Calculated properties

Formula  Symmetry  System  Functional  Result
tetragonal LaRhP  I4$_{1}$md, tetragonal  -2.4% [110] uniaxial strain  PBEsol+DMFT  largest lasting moment of a d shell in the paramagnet 0.056 μB; largest instantaneous moment of a d shell 1.181 μB; mass enhancement of the quasiparticles 1.062
tetragonal VZnGa$_{2}$  P4/mmm, tetragonal  -  PBEsol+DMFT  largest lasting moment of a d shell in the paramagnet 1.033 μB; largest instantaneous moment of a d shell 2.155 μB; mass enhancement of the quasiparticles 1.916
cubic NiSiP  F-43m, cubic  in the NiAlP lattice  PBEsol+DMFT  largest lasting moment of a d shell in the paramagnet 0.025 μB; largest instantaneous moment of a d shell 0.985 μB; mass enhancement of the quasiparticles 1.067
HfMoB4  P6/mmm  -  PBEsol+DMFT  largest lasting moment of a d shell in the paramagnet 0.141 μB; largest instantaneous moment of a d shell 1.743 μB; mass enhancement of the quasiparticles 1.082
monoclinic Pd$_{6}$Ag$_{3}$AuSn$_{2}$  Cm, monoclinic  -  PBEsol+DMFT  largest lasting moment of a d shell in the paramagnet 0.020 μB; largest instantaneous moment of a d shell 0.648 μB; mass enhancement of the quasiparticles 1.017
cubic Au$_{2}$TiAl  Fm-3m, cubic  in the Zr$_{2}$TiAl lattice  PBEsol+DMFT  largest lasting moment of a d shell in the paramagnet 0.340 μB; largest instantaneous moment of a d shell 1.684 μB; mass enhancement of the quasiparticles 1.288
rhombohedral Ca$_{2}$Rh$_{3}$As  R-3m, rhombohedral  (0001)-plane biaxial strain: +1%, cell clamped out of plane  PBEsol+DMFT  largest lasting moment of a d shell in the paramagnet 0.068 μB; largest instantaneous moment of a d shell 1.092 μB; mass enhancement of the quasiparticles 1.125
cubic NaLi$_{3}$TiS$_{4}$  P-43m, cubic  -  PBEsol+DMFT  largest lasting moment of a d shell in the paramagnet 0.000 μB; largest instantaneous moment of a d shell 1.500 μB
tetragonal BaRuCoAs$_{2}$  I-4m2, tetragonal  -  PBEsol+DMFT  largest lasting moment of a d shell in the paramagnet 0.075 μB; largest instantaneous moment of a d shell 1.474 μB; mass enhancement of the quasiparticles 1.169
Li2NbPO6  R-3  -  PBEsol+DMFT  largest lasting moment of a d shell in the paramagnet 0.000 μB; largest instantaneous moment of a d shell 1.398 μB
Mn2As3P5  P1  -  PBEsol+DMFT  largest lasting moment of a d shell in the paramagnet 0.107 μB; largest instantaneous moment of a d shell 1.724 μB; mass enhancement of the quasiparticles 1.238
orthorhombic CoSi  Pnma, orthorhombic  -  PBEsol+DMFT  largest lasting moment of a d shell in the paramagnet 0.187 μB; largest instantaneous moment of a d shell 1.337 μB; mass enhancement of the quasiparticles 1.434